Computed values

Task: estimate the dielectric-dependent r2SCAN hybrid on r2SCAN geometries result for substitutional In on the Si site at the 30° Shockley partial dislocation in elemental silicon [#227] (Burgers vector 1/6⟨112⟩, line along ⟨110⟩, glide plane (111), core structure: glide set, with its core atoms paired along the line, one defect per 15.4 Å of line) (remark: the same calculation in r2SCAN missed its lab check).
Answer: Eb to the dislocation (q = -1, Eb > 0 attractive) 0.52 eV